At the DD-r2SCANH level, bromine incorporated on the oxygen sublattice (BrO) (3-fold site) in B2O3-II (1 in 18) shows a calculated width of the largest electronic gap close to EF of 5.007 eV, a calculated energy gap between occupied and unoccupied states of 4.265 eV, a total magnetic moment per cell of 1 Bohr magnetons and a maximum site-projected spin moment of 0.153 Bohr magnetons. Experiment gives undoped B2O3 (amorphous) an optical gap of 7.2 eV (UV absorption edge).
At the HSE06 level, Ba2HgSb2 in Cmc21, No. 36 shows a calculated width of the largest electronic gap close to EF of 0.570 eV and a calculated energy gap between occupied and unoccupied states of 0.570 eV.
According to r2SCAN+rVV10, Cu2MoSe4 in I-42m, No. 121 has a calculated width of the largest electronic gap close to EF of 1.000 eV and a calculated energy gap between occupied and unoccupied states of 1.000 eV.
According to HSE06, indium incorporated on the lead sublattice (InPb) in K2H6PbO6 in R-3, No. 148 (1 in 4) has a calculated width of the largest electronic gap close to EF of 3.214 eV, a calculated energy gap between occupied and unoccupied states of 0.364 eV, a total magnetic moment per cell of 1 Bohr magnetons and a maximum site-projected spin moment of 0.137 Bohr magnetons.
At the HSE06 level, In2GaAl3N6 in Pm, No. 6 shows a calculated width of the largest electronic gap close to EF of 2.594 eV and a calculated energy gap between occupied and unoccupied states of 2.594 eV.
According to HSE06, Hg substituting for Al in CaAlTaO5 in C2/c (1 in 4) has a calculated width of the largest electronic gap close to EF of 3.356 eV, a calculated energy gap between occupied and unoccupied states of 0.955 eV, a total magnetic moment per cell of 1 Bohr magnetons and a maximum site-projected spin moment of 0.318 Bohr magnetons.
At the HSE06 level, Nb substituting for Zn in LiNbO3-type ZnSnO3 in R3c (1 in 8) shows a calculated width of the largest electronic gap close to EF of 1.793 eV and a calculated energy gap between occupied and unoccupied states of 0.000 eV. Measurements on undoped ZnSnO3 (R3c) find a band gap of 3.4 eV.
At the HSEsol level, Cs2AgCl3 in Pnma, No. 62 shows a calculated width of the largest electronic gap close to EF of 4.333 eV and a calculated energy gap between occupied and unoccupied states of 4.333 eV.
According to HSE06+SOC, Gd substituting for La in Na2LaO6I in R-3 (1 in 7) has a calculated width of the largest electronic gap close to EF of 4.404 eV, a calculated energy gap between occupied and unoccupied states of 4.404 eV, a total magnetic moment per cell of 6.951 Bohr magnetons, a maximum site-projected spin moment of 6.793 Bohr magnetons and a magnitude of the largest atomic orbital magnetic moment of 0.011 Bohr magnetons.
At the LDA level, Sb substituting for Pb (site 2 of 2) in PbTiO3 in C2/c (1 in 8) shows a calculated width of the largest electronic gap close to EF of 2.538 eV and a calculated energy gap between occupied and unoccupied states of 0.000 eV.
At the HSE06 level, sodium incorporated on the rubidium sublattice (NaRb) in RbTlIn2Cl4 in P2/m, No. 10 (1 in 4) shows a calculated width of the largest electronic gap close to EF of 2.954 eV and a calculated energy gap between occupied and unoccupied states of 2.954 eV.
According to HISS, hydrogen incorporated on the oxygen sublattice (HO) (3-fold site) in NaNiAsO4 in R-3, No. 148 (1 in 24) has a calculated width of the largest electronic gap close to EF of 2.844 eV, a calculated energy gap between occupied and unoccupied states of 2.844 eV, a total magnetic moment per cell of 11 Bohr magnetons and a maximum site-projected spin moment of 1.772 Bohr magnetons.